Compound  Space group  System  Functional  Remark  Result
F-terminated Si(100)-(2×1) (one F per dimer atom)  -  one impact of a neutral 5 eV H atom, incident along the normal, on a line that passes 1.31 Å from Si 2.5 Å below the top and 0.63 Å from Si 3.9 Å below the top, slab at 0 K, at the moment of the greatest force on the projectile  DFT-r2SCAN  not checked against measurements; one trajectory, not a mean  potential energy relative to the slab at rest and the projectile at infinity 4.34 eV
transition state of the gas-phase reaction Hf(CH3)2Cp2 + Si(O)(OSiH3)2 → Hf(OSi(OSiH3)2(cyclo[CHCHCHCHCH]))(CH3)2Cp  -  singlet path; second reactant: a molecular model of a silanone, which is an Si=O; surface modeled: silica  ωB97X-D3(BJ)  -  breaking Hf–C bond length 2.56 Å; Hf-C Mayer bond order (breaking bond) 1.40; r(Hf–O) for the bond being formed 2.68 Å; Mayer bond order of the forming Hf-O bond 0.21; r(Si–C) for the bond being formed 2.78 Å; Mayer bond order of the forming Si-C bond 0.11
dissociation of Ta(CF3)F4⁻ into Ta(CF3)F3 and F⁻ in the gas phase  -  -  ωB97M-V//ωB97X-D3(BJ)  not checked against measurements  ΔE_diss(0 K) 4.46 eV
beta-ZrSi  Cmcm  averaged over orientations, single crystal with fully diffuse surfaces  RPBE + a Boltzmann size-effect model  not checked against measurements; its bulk resistivity comes from a calculation that missed its lab check  electrical resistivity as a 5 nm thin film at 295 K 36.4 μΩ-cm; electrical resistivity as a 10 nm thin film at 295 K 25.8 μΩ-cm; electrical resistivity as a 20 nm thin film at 295 K 19.8 μΩ-cm; electrical resistivity as a 50 nm thin film at 295 K 16.0 μΩ-cm
AlCl3 adsorbed at the bare (110) facet of RuO2  -  molecularly adsorbed at 0.85 per nm²  r2SCAN+rVV10  the slab's magnetism is unchecked; the slab's magnetism is probably much exaggerated  surface deformation energy 0.93 eV; adsorbate deformation energy 2.58 eV; interaction energy (E_int) of the distorted fragments, adsorbate and surface -6.71 eV; non-local dispersion part of the adsorption energy -0.55 eV; ΔZPE_ads 0.04 eV; highest harmonic ν̃ of the adsorbate 568 cm⁻¹
gas-phase dissociative electron attachment e⁻ + c-C4H6F2 → C4H6F (SMILES F[C]1CCC1) + F⁻  -  parent molecule: 1,1-difluorocyclobutane  ωB97M-V//ωB97X-D3(BJ)  not checked against measurements  thermodynamic threshold (T = 0 K) 1.94 eV
In2O3 in the amorphous phase  -  O atom (bonded to 4 In; 3.01 Å from the defect) at interstitial H (charge -1; as a hydroxyl; nearest metals In at 2.9 Å, In at 2.9 Å, In at 2.9 Å, In at 3.0 Å and In at 3.0 Å)  DFT-r2SCAN  not checked against measurements; a learned potential made the glass; it may ionize in a larger cell; metals trap two of the electrons, and in HSE06 such forms are almost never as stable as charge +1; includes a lasting rearrangement of the glass; without the cell's charged background, about 0.2 eV higher per unit of positive charge; with the core hole its sign may differ  initial-state ΔBE(O 1s) vs. the O mean in the defect-free film 0.06 eV; O 1s binding energy shift without final-state effects, relative to the same atom in the absence of the defect -0.23 eV
charge-compensated Y-doped tetragonal Hf0.5Zr0.5O2 (P42/nmc) with Y on 12.5% of cation sites and vacancies on 3.12% of O sites  -  fully relaxed, single Hf14Zr14Y4O62 SQS  DFT-r2SCAN  the same calculation in r2SCAN+rVV10 missed its lab check  energy referenced to the polar Pca21 structure -9.5 meV per formula unit
gaseous LaH2(OH)⁺  -  doublet, rearranged, cation of: dihydrido(hydroxo)lanthanum  ωB97X-D3(BJ)  -  zero-point energy 0.732 eV; lowest vibrational frequency in the harmonic approximation 129 cm⁻¹; maximum harmonic wavenumber ν̃_max 3990 cm⁻¹
F-covered monoclinic HfO2(-111), 18.3 F atoms/nm²  -  ligand transfer F* + AlCl(CH3)2 → Cl* + AlF(CH3)2, which hands Cl to a top Hf atom (originally bonded to 5 F and 3 O; already with 1 Cl in place of as many F), 1.31 nm² slab cell  rev-vdW-DF2//r2SCAN+rVV10  r2SCAN+rVV10 missed its lab check on barriers; a lower path may exist; the starting surface has a lower form; the surface is metastable, as it has a lower form  forward activation barrier starting from the adsorbed reactant 0.81 eV; saddle-point energy relative to the separated reactants -0.34 eV; E_TS − E_products(ads) 0.23 eV
free-standing (110) film of 10 cation layers cut from zinc blende (F-43m) AlN  -  indices based on a 4.4 × 4.4 × 4.4 Å unit cell, 2×2 supercell, coverage of 3 H2O per 54 Å² on each side  LDA on r2SCAN+rVV10 geometries  not checked against measurements; sensitive to the arrangement of H  absolute vacuum-level difference between the two surfaces 0.00 eV
cubic CoAl  Pm-3m  one O atom captured by the Co monovacancy, O uptake from H2O with H2 evolution, at a site bordered by 1 Co and 4 Al, counting the cost of creating the vacancy by moving one Co to its elemental phase  RPBE on rescaled r2SCAN geometries  not checked against measurements; run without spin, though r2SCAN would give the crystal moments  solution energy without ZPE correction 1.82 eV; E_sol incl. r2SCAN ZPE 1.61 eV
α-quartz SiO2  P3221  copper interstitial (Cu(i)), charge 0, spin 1/2, about C2 symmetry, nucleus: Si with 4 O at 1.64 to 1.71 Å and 1 Cu at 2.33 Å, 2.33 Å from the atom with the most spin  DD-PBE0 on HSE06 geometries  this charge is never the stable one; the isotropic part lacks core polarization  ²⁹Si Fermi contact term -278 MHz; silicon-29 dipolar hyperfine coupling constant (A∥ − A_iso)/2 -20.7 MHz
gas-phase reaction [BH2F]2 → 2 BH2F  -  -  a collision-limit estimate on ωB97M-V//PBE0-D3(BJ)  not checked against measurements; at the collision or kT/h limit  common logarithm of an upper bound on the high-pressure-limit rate constant in s⁻¹ at 400 °C 13.1
H-covered GaN(0001)  -  reaction GaH(g) + H* → GaH2* (insertion in a surface bond) at a surface Ga atom, H on three top atoms in four, 1.05 nm² cell  transition-state theory on r2SCAN+rVV10  not checked against measurements  log₁₀ of the first-order rate constant for reaction from the adsorbed state, in s⁻¹, at 700 °C 5.1; log₁₀ of the first-order rate constant for reaction from the adsorbed state, in s⁻¹, at 900 °C 6.6; log₁₀ of the first-order rate constant for reaction from the adsorbed state, in s⁻¹, at 1100 °C 7.6
tetragonal ZrO2  -  silver substitutional on zirconium (Ag(Zr))  DFT-HSE06  -  ZPL energy for electron capture by the -2 charge state 3.33 eV; lattice relaxation energy for electron capture by the -2 charge state 1.25 eV; average vibrational quantum for electron capture by a centre of charge -2 55 meV; lower bound on the Huang–Rhys factor S for electron capture in charge state -2 22.7; classical electron capture barrier ΔE_b (initial charge -2) 0.86 eV; PL peak position for radiative electron capture by the -2 charge state 2.08 eV
dissociation step AlH2(N(CH3)2)(ad) → AlH2(ad) + N(CH3)2(ad) on the W(110) slab  -  -  rev-vdW-DF2  this method missed its lab check  barrier height from the adsorbed reactant to the transition state 0.50 eV; transition-state energy relative to the gas-phase reactant -2.94 eV
gas-phase reaction SiMe3Cl → SiMe3 + Cl  -  -  a collision-limit estimate on PBE0-D3(BJ)  not checked against measurements  common logarithm of an upper bound on the high-pressure-limit rate constant in s⁻¹ at 200 °C -35.9; common logarithm of an upper bound on the high-pressure-limit rate constant in s⁻¹ at 300 °C -26.7; common logarithm of an upper bound on the high-pressure-limit rate constant in s⁻¹ at 400 °C -20.2
HI adsorbed on amorphous Al2O3 with 7.2 OH per nm²  -  coverage 0.90 per nm², intact  r2SCAN+rVV10  not checked against measurements; one small patch, and a learned potential made the glass; the surface is metastable, as it has a lower form; at best metastable, as a reacted form is lower in r2SCAN+rVV10  adsorption energy, defined as E(adsorbate/surface) − E(surface) − E(free adsorbate) -0.47 eV
gas-phase reaction ZnCl2 + HF → ZnFCl + HCl  -  -  transition-state theory on CCSD(T)//PBE0-D3(BJ)  not checked against measurements; the saddle lies below the separated products; the barrier from the reactants' complex may be much higher  log10 of the effective first-order rate constant in s⁻¹ for 100 Pa of coreactant at 200 °C 0.3; log10 of the effective first-order rate constant in s⁻¹ for 100 Pa of coreactant at 300 °C 1.0; log10 of the effective first-order rate constant in s⁻¹ for 100 Pa of coreactant at 400 °C 1.4
PdCl(g) + e⁻ → Pd⁻(g) + Cl(g)  -  -  r2SCAN-D4//ωB97X-D3(BJ)  not checked against measurements  thermodynamic threshold (T = 0 K) 2.45 eV
orthorhombic Ta3B4  Immm  -  r2SCAN+rVV10//rev-vdW-DF2  not checked against measurements  enthalpy of formation at 298 K (harmonic approximation) -0.851 eV/atom
surface decomposition of SiF3* to SiF2* + F* on the Si termination of TiSi2(111) in the C54 phase  -  -  harmonic transition-state theory on r2SCAN+rVV10//rev-vdW-DF2  the same calculation in rev-vdW-DF2 missed its lab check on barriers  decadic logarithm of the forward rate coefficient in s⁻¹ at 200 °C 7.1; decadic logarithm of the forward rate coefficient in s⁻¹ at 300 °C 8.0; decadic logarithm of the forward rate coefficient in s⁻¹ at 400 °C 8.7; log₁₀(k_−1/s⁻¹), reverse step, per site with θ = 1 for each reacting adsorbate, T = 300 °C 12.6
rhombohedral ZnInGaO4  R3m  cobalt substitutional on indium (Co(In)), ordered cell, neutral defect  DFT-PBEsol  its small supercell probably lowers the symmetry  smallest eigenvalue of the on-site force-constant matrix of Co 21.9 eV/Å²; on-site IFC of Co (intermediate axis) 23.1 eV/Å²; Co self-force constant along the stiffest principal axis 23.3 eV/Å²